r²SCAN run on RbKMgO2 (space group I4mm) finished: m_e* = 0.48 m0
r²SCAN+rVV10 run on trigonal GaAsSiSe (space group P3m1) (remark: doubtful) finished: m_e* = 0.44 m0